DFT (PBEsol) gives tetragonal LaNi2O4 (space group I41/a, #88) a density of states within about 0.4 eV of the Fermi level of 0.614 states/eV per atom, a spin polarisation near the Fermi level of -50.31 %, a shear modulus (Hill average) of 49.42 GPa, a Young's modulus (Hill average) of 135.2 GPa, an elastic constant C11 of 206.9 GPa and an elastic constant C12 of 131.4 GPa.

DFT (r2SCAN) gives Ti2PSb (space group P63/mmc) (-1% uniaxial strain along [11-20]) a density of states within about 0.2 eV of the Fermi level of 0.354 states/eV per atom, an energy relative to the unstrained cell of 1.003 meV/atom and a uniaxial stress, positive in tension of -1.542 GPa.